Simulation summary

ZnN2O2F4 (10-1) [P2_1/c, No. 14] | r2SCAN+rVV10 | surface energy γ 0.3 J/m2